In the lab, unstrained ZnS (phase not stated) shows an electron mass of 0.28 m_e (300 K). With GGA-PBEsol, we obtain for 10H-zinc(II) sulfide in P6₃mc ((0001) in-plane biaxial strain of +1.5%) an average electron effective mass of 0.17 m0.